Simulation summary

Crystal; Symmetry; Case; Method; Remark; Result
4H-SiC; -; Ga–C defect pair (Ga_Si–C_i), 4H polytype, charge 0, spin 1/2, on the quasi-cubic site of Si, about Cs symmetry, nucleus: C with 4 Si at 1.88 to 1.91 Å, 2.72 Å from the atom with the most spin, mean of 2 alike; PBEsol on HSE06 geometries; -; "isotropic ¹³C hyperfine coupling constant 49.1 MHz; axial component b of the carbon-13 hyperfine tensor (A∥ = a + 2b) 4.33 MHz; atomic spin population (Voronoi partitioning) 0.047 electrons"
cubic diamond (C); -; Be–O defect pair (Be_C–O_C), charge -1, spin 1/2, about Cs symmetry, nucleus: C with 4 C at 1.48 to 1.55 Å, 1.48 Å from the atom with the most spin, mean of 2 alike; PBEsol on HSE06 geometries; -; "isotropic ¹³C hyperfine coupling constant -20.8 MHz; axial component b of the carbon-13 hyperfine tensor (A∥ = a + 2b) 1.19 MHz; atomic spin population (Voronoi partitioning) 0.005 electrons"
baddeleyite-type HfO2; -; C–Ca defect pair (C_O–Ca_Hf), charge -1, spin 1/2, on the O site with 3 Hf at a mean 2.08 Å, about C1 symmetry, nucleus: C with 1 O at 1.47 Å and 2 Hf at 2.14 to 2.22 Å, part of the defect and with the most spin; HSE06; -; "isotropic ¹³C hyperfine coupling constant 80.8 MHz; axial component b of the carbon-13 hyperfine tensor (A∥ = a + 2b) 64.1 MHz; atomic spin population (Voronoi partitioning) 0.718 electrons; integrated s spin density inside the atomic PAW sphere 0.023 electrons; p-orbital spin population in the atom's PAW sphere 0.345 electrons"
alpha-Al2O3; -; C–Ga defect pair (C_Al–Ga_Al), charge 0, spin 1/2, about C1 symmetry, nucleus: C with 3 O at 1.38 to 1.39 Å, part of the defect and with the most spin; HSE06; this charge is never the stable one; "isotropic ¹³C hyperfine coupling constant 368 MHz; axial component b of the carbon-13 hyperfine tensor (A∥ = a + 2b) 79.7 MHz; atomic spin population (Voronoi partitioning) 0.668 electrons; integrated s spin density inside the atomic PAW sphere 0.061 electrons; p-orbital spin population in the atom's PAW sphere 0.395 electrons"
h-BN; P6_3/mmc; C–C defect pair (C_B–C_N), at the measured lattice, charge -1, spin 1/2, about C2v symmetry, nucleus: C with 1 C at 1.40 Å and 2 B at 1.48 Å, part of the defect, 1.4 Å from the atom with the most spin; PBEsol on HSE06 geometries; -; "isotropic ¹³C hyperfine coupling constant -16.1 MHz; axial component b of the carbon-13 hyperfine tensor (A∥ = a + 2b) 0.26 MHz; atomic spin population (Voronoi partitioning) 0.022 electrons"